First-principles data

crystal, case, functional, remark, result
In-Zn-O in the amorphous phase (In:Zn at. ratio 1:2), "O atom (bonded to 3 In; 3.70 Å from the defect) at an O vacancy (charge +2; the missing O was bonded to 2 In and 2 Zn; nearest metals Zn at 2.1 Å, Zn at 2.3 Å, In at 2.4 Å, In at 2.4 Å and Zn at 2.8 Å)", r2SCAN, such values missed their lab check; a learned potential made the glass; includes a lasting rearrangement of the glass, quadrupole coupling C_Q of ¹⁷O 4.52 MHz; field-gradient asymmetry η 0.07
In-Ga-O in the amorphous phase (In:Ga at. ratio 1:2), "O atom (bonded to 1 In and 2 Ga; 2.33 Å from the defect) at an O vacancy holding two H (charge +2; as one H on metal and a hydroxyl; the missing O was bonded to 2 In and 1 Ga; nearest metals Ga at 1.9 Å, In at 2.7 Å, Ga at 3.0 Å, Ga at 3.2 Å and In at 3.4 Å)", HSE06 on r2SCAN geometries, such values missed their lab check; a learned potential made the glass, quadrupole coupling C_Q of ¹⁷O 4.74 MHz
amorphous 5:1:3 indium-gallium-zinc oxide, "O atom (bonded to 2 In and 1 Ga; 3.21 Å from the defect) at an O vacancy (charge 0; the missing O was bonded to 2 In, 1 Ga and 1 Zn; nearest metals In at 1.7 Å, In at 1.9 Å, Zn at 2.6 Å, Ga at 3.2 Å and Ga at 3.3 Å)", r2SCAN, such values missed their lab check; a learned potential made the glass, quadrupole coupling C_Q of ¹⁷O -3.27 MHz; field-gradient asymmetry η 0.47
amorphous 3:2:1 indium-gallium-zinc oxide, "O atom (bonded to 3 In and 1 Ga at 2.08 to 2.24 Å), undefected host, quenched structure no. 8", r2SCAN, "such values missed their lab check; a learned potential made the glass; the sign means little, as η is near 1", quadrupole coupling C_Q of ¹⁷O -2.41 MHz; field-gradient asymmetry η 0.98
amorphous In-Ga-Zn oxide (In:Ga:Zn = 1:1:4), "O atom (bonded to 1 In, 1 Ga and 2 Zn; 3.89 Å from the defect) at interstitial H (charge -1; as a hydroxyl; nearest metals Ga at 2.4 Å, Ga at 2.6 Å, Ga at 2.6 Å, Zn at 2.7 Å and Zn at 2.8 Å)", r2SCAN, "such values missed their lab check; a learned potential made the glass; it may ionize in a larger cell; metals trap two of the electrons, and in HSE06 such forms are almost never as stable as charge +1; includes a lasting rearrangement of the glass", quadrupole coupling C_Q of ¹⁷O -1.58 MHz; field-gradient asymmetry η 0.82
amorphous 10:1:1 indium-gallium-zinc oxide, "O atom (bonded to 3 In; 1.93 Å from the defect) at an O vacancy holding two H (charge +2; as one H on metal and a hydroxyl; the missing O was bonded to 3 In and 1 Ga; nearest metals Ga at 1.8 Å, In at 2.2 Å, In at 2.5 Å, In at 2.8 Å and In at 3.6 Å)", LAK on r2SCAN geometries, "such values missed their lab check; a learned potential made the glass; includes a lasting rearrangement of the glass; the sign means little, as η is near 1", quadrupole coupling C_Q of ¹⁷O -4.17 MHz
amorphous In-Ga oxide (In:Ga = 1:5), "O atom (bonded to 1 In and 2 Ga; 3.34 Å from the defect) at an O vacancy (charge 0; the missing O was bonded to 3 Ga; nearest metals Ga at 1.5 Å, Ga at 1.8 Å, Ga at 2.4 Å, Ga at 2.9 Å and In at 3.6 Å)", r2SCAN, such values missed their lab check; a learned potential made the glass, quadrupole coupling C_Q of ¹⁷O 5.15 MHz; field-gradient asymmetry η 0.45
In-Zn-O in the amorphous phase (In:Zn at. ratio 5:1), "O atom (bonded to 2 In and 1 Zn; 2.90 Å from the defect) at an O vacancy (charge 0; the missing O was bonded to 2 In and 2 Zn; nearest metals In at 1.6 Å, Zn at 1.9 Å, In at 2.2 Å, Zn at 2.7 Å and In at 3.8 Å)", r2SCAN, such values missed their lab check; a learned potential made the glass; it may ionize in a larger cell, quadrupole coupling C_Q of ¹⁷O 5.10 MHz; field-gradient asymmetry η 0.30
amorphous In-Ga-Zn oxide (In:Ga:Zn = 1:1:2), "O atom (bonded to 2 In and 2 Zn at 1.90 to 2.34 Å), defect-free, quenched sample 7", HSE06 on r2SCAN geometries, such values missed their lab check; a learned potential made the glass, quadrupole coupling C_Q of ¹⁷O 2.75 MHz
amorphous In-Ga-Zn oxide (In:Ga:Zn = 4:1:1), "O atom (bonded to 3 In; 2.78 Å from the defect) at an O vacancy holding two H (charge +2; as one H on metal and a hydroxyl; the missing O was bonded to 4 In; nearest metals In at 2.1 Å, In at 2.3 Å, In at 2.5 Å, In at 2.6 Å and Ga at 3.3 Å)", HSE06 on r2SCAN geometries, such values missed their lab check; a learned potential made the glass, quadrupole coupling C_Q of ¹⁷O 5.76 MHz
amorphous InGaZnO4 of low density (5.53 g/cm³), "O atom (bonded to 3 In and 1 Ga; 3.29 Å from the defect) at interstitial H (charge +1; as a hydroxyl; nearest metals In at 2.5 Å, In at 2.6 Å, Ga at 2.9 Å, In at 3.2 Å and In at 3.5 Å)", r2SCAN, such values missed their lab check; a learned potential made the glass, quadrupole coupling C_Q of ¹⁷O 2.97 MHz; field-gradient asymmetry η 0.89
Ga-Zn-O in the amorphous phase (Ga:Zn at. ratio 2:1), "O atom (bonded to 2 Ga and 1 Zn at 1.79 to 1.98 Å), undefected host, quenched structure no. 7", HSE06 on r2SCAN geometries, such values missed their lab check; a learned potential made the glass, quadrupole coupling C_Q of ¹⁷O 5.95 MHz